First-principles data

DFT (r2SCAN) predicts that CuF₆Zn₂ in P4₂/mnm, No. 136 has a cell volume per atom of 11.4 Å³/atom.